Within r2SCAN, Ba2IrO4 (I4/mmm) is found to have a volume of 15.3 Å³/atom.
Within r2SCAN, a sheet of Ta2VS6 is found to have a net magnetization of 0.33 Bohr magnetons per atom.
The (100) face of Te2Se (C2) (10.8 Å thick) was studied in PET-OMat-S (machine-learned potential), where its γ_surf equals 0.09 J m⁻².
Within PBE+D3(BJ), WMo3TeS7 (Pm) is found to have a formation energy from the elements of -0.75 eV/atom.
The (010) face of TeO2 (P212121) (4.9 Å thick) was studied in PBE, where its valence band maximum below the vacuum level equals 5.03 eV.
Within PBE, a neutral H interstitial defect (H(i)) in La2TiBiO6 (R3) (30-site supercell, all Δμ = 0 relative to the elemental phases) is found to have a defect formation energy of -0.13 eV.
A (110)-cut slab of GaSb (t ≈ 9 Å, outermost Sb atoms replaced with P) was studied in revPBE, where its calculated E_g^dir equals 0.582 eV.
Within LDA, the (001) face of PdAu2 (Cmcm) (10.3 Å thick) is found to have a work function φ of 5.54 eV.
The (110) face of orthorhombic tridymite (SiO2) (C2221) (4.4 Å thick) was studied in PBEsol, where its E_vac − E_CBM equals 2.89 eV. In the lab, SiO2 (amorphous) shows an electron affinity of 0.9 eV (298 K).
Within PBE, the (11-20) face of CdZnO2 (R3m) (3.4 Å thick) is found to have an E_vac − E_CBM of 3.97 eV.
Within r2SCAN+D3(BJ)-ATM, the (10-10) surface of Pd3CuSn4 (P-3m1) (10.7 Å film) is found to have an electronic density of states near the Fermi level (within about 0.2 eV) of 0.359 states/eV per atom.
Ga3Al3Sb2P4 (Cm) was studied in r2SCAN (remark: doubtful: it includes the strain energy of another functional's geometry), where its formation energy from the elements equals -0.46 eV/atom.
Substitutional Sb on the S site (SbS) (site 3 of 5) in Zn6S5Se (P3m1) (1 of 20 replaced) was studied in PBE+D3 (remark: doubtful: the moment doesn't fit the electron count, so bands are partly filled on this k-mesh), where its net spin magnetization integrated over the cell equals 0.557 μ_B and its largest on-site spin moment equals 0.253 μ_B.
Within PET-OMat-S (machine-learned potential), substitutional P on the N site (PN) in In4AsN3 (P-43m) (1 of 12 replaced) is found to have a ΔE_sub of -0.69 eV.
Within WC, the (10-10) face of wurtzite MgTe (16.0 Å thick) (remark: doubtful: it includes the strain energy of another functional's geometry) is found to have a γ_surf of 0.32 J m⁻².
BiSbSe2Te (R3m) was studied in optB88-vdW, where its formation energy from the elements equals -0.24 eV/atom.
Within HSE06@PBE, substitutional N on the O site (NO) in tetragonal ZrO2 (x_N = 25%) is found to have a calculated electronic gap between occupied and empty levels of 1.699 eV, a net spin magnetization integrated over the cell of 1 μ_B and a largest on-site spin moment of 0.277 μ_B.
The (110) face of full-Heusler FeCo2In (8.3 Å thick) was studied in PW91, where its calculated band gap equals 0.00 eV.
Substitutional Al on the Sn site (AlSn) (site 2 of 2) in Ag3Zn3Sn2 (Pmm2) (1 of 8 replaced) was studied in PBE (remark: doubtful), where its ΔE_sub equals -0.22 eV.
A neutral Se-site vacancy (VSe) in ScSbSeTe2 (R3m) (periodic cell with 35 atoms) was studied in PBE+D3(BJ), where its calculated largest spacing between adjacent energy levels near the Fermi level equals 0.467 eV and its calculated electronic gap between occupied and empty levels equals 0.090 eV.
The (110) surface of MgCO3 (Pnma) (9.4 Å film) was studied in revTPSS (remark: doubtful: it includes the strain energy of another functional's geometry), where its γ_surf equals 0.65 J m⁻².
The (100) face of Cr3Fe2 (C2/m) (17.1 Å thick) was studied in PBE (remark: doubtful), where its net magnetization equals 0.64 Bohr magnetons per atom.
Within rVV10, a neutral O interstitial defect (O(i)) in C (Fmmm) (48-site supercell, all Δμ = 0 relative to the elemental phases) is found to have a defect formation energy of 1.56 eV.
Substitutional Bi on the W site (BiW) in WMoTe4 (P-6m2) (1-in-4 doping, with -1.6% equibiaxial strain parallel to (0001)) was studied in LDA, where its calculated electronic gap between occupied and empty levels equals 0.000 eV.